DFT results

Cu₂Se₃O₆ (P-1) / r2SCAN+rVV10 / E_above_hull 137 meV atom⁻¹ / E_coh 3.66 eV/atom / D_calc 4.54 g/cm3
rubidium copper magnesium fluoride Rb₂Cu₃MgF₁₂ (R-3m) / r2SCAN meta-GGA / calculated E_g 0.0 eV
CdAsP (I212121) / r2SCAN meta-GGA / G-modulus 25.2 GPa / Young's modulus 64.2 GPa / Poisson's ratio ν 0.28 / D_calc 5.06 g/cm3 / bulk modulus (K) 46.0 GPa / A_U 2.1
intermetallic Sc₃ZnGa₂ (P-3m1) / r2SCAN meta-GGA / Drude plasma frequency 3.06 eV / √⟨v_F²⟩ 3.55 ×10⁵ m/s / resistivity–mean free path product (ρλ) 21.5 ×10⁻¹⁶ Ω m² / plasma frequency along the direction where it is lowest 2.95 eV / largest intraband plasma frequency 3.26 eV / ρλ product along the best axis 20.1 ×10⁻¹⁶ Ω m²
In2Ga3Bi2 (C2/m) / r2SCAN+rVV10 / spectral extent of optical hyperbolicity 0.00 eV / ⟨ε_2^inter⟩ (800–2500 nm) 73
barium aluminum germanide Ba₅Al₅Ge (P-6m2) / r2SCAN meta-GGA / G-modulus 18.8 GPa / Young's modulus 47.3 GPa / Poisson's ratio ν 0.26 / D_calc 4.29 g/cm3 / bulk modulus (K) 32.2 GPa / A_U 0.06
Ca2OsN4 (P21) / r2SCAN shifted to the HSE06 gap / zero-frequency electronic refractive index 2.42 / high-frequency dielectric constant ε_∞ 5.87 / n(589 nm) 2.61 / birefringence in the long-wavelength limit 0.039 / birefringence at 589 nm 0.047 / direct absorption onset at α = 1 μm⁻¹ 2.72 eV
AgH₃F₆ (P-1) / r2SCAN+rVV10 / calculated E_g 0.9 eV
bismuth magnesium oxide BiMg₂O₄ (Fd-3m) / r2SCAN meta-GGA / principal EFG component V_zz at the Mg site -0.54 ×10²¹ V/m² / Mg quadrupolar asymmetry parameter η_Q 0.02 / modulus of the magnesium nuclear quadrupole coupling e²Qq/h 2.60 MHz / position of the highest-frequency peak in the magnesium NQR spectrum 0.779 MHz / principal EFG component V_zz at the O site 9.59 ×10²¹ V/m² / O quadrupolar asymmetry parameter η_Q 0.01
thorium iridium bromide Th₂IrBr₂ (R-3m) / r2SCAN+rVV10 / absorption cross section per unit volume of a small sphere in water from 400 to 700 nm 8.4 μm²/μm³ / absorption cross section per unit volume of a small sphere in water from 700 to 1350 nm 11 μm²/μm³
intermetallic Y₂CoIrGa (Imm2) / r2SCAN meta-GGA / DOS at E_F 0.54 per eV per atom
intermetallic Mn₂Au₆Zn (P4₂/mnm) / r2SCAN meta-GGA / magnetic moment 1.0 Bohr magnetons per atom
intermetallic MnAgAuZn (F-43m) / r2SCAN meta-GGA / ⟨V_Bader⟩(Mn) 11.6 Å^3 / ⟨V_Bader⟩(Ag) 17.7 Å^3 / ⟨V_Bader⟩(Au) 21.9 Å^3 / ⟨V_Bader⟩(Zn) 12.6 Å^3
intermetallic Zr₄TiBi (C2/c) / r2SCAN meta-GGA / real part of the dielectric constant at a wavelength of 633 nm -0.34 / ε_2 at 633 nm 24
CrNi2B4 (Immm) / r2SCAN meta-GGA / fractional change in magnetic moment per fractional change in volume 2.08 / bulk modulus (K) 254 GPa
C₂H₈NCl (P2₁/m) / r2SCAN meta-GGA / r2SCAN band gap before spin-orbit correction 6.27 eV